Within DD-PBE0 on HSE06 geometries, the Li–N complex (Li_Mg–N_O) in MgO (charge 0, spin 1, about C2v symmetry, nucleus: Mg with 5 O at 2.03 to 2.12 Å and 1 N at 2.19 Å, 2.19 Å from the atom with the most spin, mean of 4 alike) (remark: the isotropic part lacks core polarization) is found to have a ²⁵Mg isotropic hyperfine coupling constant of 1.52 MHz and a ²⁵Mg axial hyperfine parameter b (A∥ = a + 2b) of -0.54 MHz.